Simulation summary

According to PBEsol ΔSCF on r2SCAN+rVV10 geometries, a Si atom (in a molecule with no bond to the surface; bonded to N and 3 C) of intact adsorbed SiMe3(NMe2) on α-cristobalite SiO2(101) surface with 4.9 single silanol groups per nm² (θ = 0.61 nm⁻²) (remark: not checked against measurements) has a Si 2p3/2 binding energy shift with respect to Si bound to one N and 3 C in gaseous (dimethylamino)trimethylsilane of 0.22 eV.